Calculated properties

1. Sc₂Fe₂CSn₂ (C2/m, #12): DFT-HSE06 (remark: doubtful: it includes the strain energy of another functional's geometry) enthalpy of formation -0.4 eV/atom
2. RbLiSnCl₆ (P312, #149): SevenNet-l3i5+D3(BJ) (machine-learned potential) enthalpy of formation -1.5 eV/atom
3. Pd8AgZn2 (C2/m), (100) surface, 6.5 Å film: DFT (LDA) (remark: doubtful: it includes the strain energy of another functional's geometry) E_surf 2.2 J/m^2
4. SrSnF6 (P312), neutral F vacancy, 24-atom cell: DFT-r2SCAN net μ_spin per cell 1 μ_B
5. Mg2ScWO6 (R3), Li substituting for Mg (site 2 of 2), 1 in 8: DFT-r2SCAN unit cell dimension a 5.177 Å, c-axis lattice parameter 14.01 Å, mean distance between the dopant and its 6 nearest neighbours 2.216 Å, ΔV/V (per-atom volumes) -0.391 %
6. ZrTa₈Nb₂ (C2/m, #12), (001) facet, film thickness 21.4 Å: DFT-HSE06 (remark: doubtful: it includes the strain energy of another functional's geometry) E_surf 2.6 J/m^2
7. InGaNAs (R3m), (11-20) surface, 5.6 Å film: DFT-r2SCAN ⟨d_NN⟩ 2.118 Å, extent of the slab's atomic coordinates along the surface normal 4.905 Å, separation of the closest pair of atoms 1.853 Å
8. La2AlSi2 (P4/mbm), neutral La vacancy, 30-atom cell: DFT-r2SCAN mean outward NN displacement Δr around the defect -0.035 Å, maximum atomic displacement in the host lattice 0.103 Å